First-principles data

- Zr2PdZn (P4/mmm): DFT-PBEsol density of states within about 0.2 eV of the Fermi level 0.797 states/eV per atom, mean Fermi velocity 3.494 10⁵ m/s, shear modulus (Hill average) 33.02 GPa, Young's modulus (Hill average) 91.59 GPa, elastic constant C11 156.6 GPa, elastic constant C12 129.4 GPa